* BaZnGe in P6_3/mmc, crystal structure from r2SCAN: r2SCAN ballistic conductance per area (across the (0001) plane) 0.0648 ×10¹⁵ S/m², ballistic conductance per area (across the (10-10) plane) 0.120 ×10¹⁵ S/m², ballistic conductance per area (across the (11-20) plane) 0.120 ×10¹⁵ S/m², ballistic conductance per area (across the (10-11) plane) 0.115 ×10¹⁵ S/m²